Simulation summary

barium hydride chloride (P4/nmm) by vdW-DF-cx => ΔEf -1.75 eV/atom
LuSnSbO6 (Pna2_1) by r2SCAN => ΔEf -2.35 eV/atom
Al2TeO6 (Fddd) by r²SCAN+rVV10 => ΔEf -2.37 eV/atom
CsAs4O6Cl (P6/mmm) by vdW-DF3-opt2 => ΔEf -1.47 eV/atom
AlAsO4 (P3121) by r2SCAN => ΔEf -2.17 eV/atom [experimental value: formation enthalpy -1431.1 kJ/mol (298.15 K)]
TlLuS2 (P6_3/mmc) by r²SCAN+rVV10 => ΔEf -1.69 eV/atom
cubic Laves phase PuNi2 by r2SCAN => ΔEf -0.30 eV/atom
YThH4 (P4/mmm) by r²SCAN+rVV10 => ΔEf -0.71 eV/atom
UTaO5F (P-1) by r²SCAN+rVV10 => ΔEf -3.24 eV/atom
Rh2In2Sn (P3m1) by r2SCAN => ΔEf -0.47 eV/atom
Cs3SrSnCl7 (I4mm) by r²SCAN+rVV10 => ΔEf -2.21 eV/atom
RbVB2O6 (Pmn21) by r2SCAN => ΔEf -2.53 eV/atom